Calculated properties

SevenNet-l3i5 (machine-learned potential) run on orthorhombic Ga2AlNAs2 in Imm2, No. 44, uniaxially strained by +2.25% along [100], zero transverse strain (remark: without LO-TO splitting) finished: highest zone-center phonon frequency = 412 cm-1
DFT (r2SCAN) run on trigonal Ga3InP3As in P3m1, No. 156 (remark: without LO-TO splitting) finished: highest zone-center phonon frequency = 379 cm-1
DFT (PBEsol) run on trigonal BiSnIn2Ag in P3m1, No. 156 (remark: without LO-TO splitting) finished: highest zone-center phonon frequency = 135 cm-1
DFT (r2SCAN) run on triclinic HgAgNaGeSSe3 in P1, No. 1 (remark: without LO-TO splitting) finished: highest zone-center phonon frequency = 364 cm-1